| formula | case | method | remark | TS energy relative to separated reactants [eV] | increase in TS energy caused by the inhibitor, relative to the uninhibited surface, each at its best site [eV] |
|---|---|---|---|---|---|
| clean TiN (100) facet | reaction Ru(tmm)(CO)3 → Ru(tmm)(CO)2* + CO* (Ru(tmm)(CO)3 = tricarbonyl(trimethylenemethane)ruthenium) at a full inhibitor layer of 1-hexyne (bound by BuCCH → C6H9* + ½ H2; 5.6 per nm²), 1.78 nm² surface unit cell | rev-vdW-DF2//r²SCAN+rVV10 | not checked against measurements; a higher saddle may lie on the way; a spectator ligand has slipped on or left its metal; an unconfirmed saddle; the inhibitors move aside, over an unknown barrier | 2.56 | 2.85 |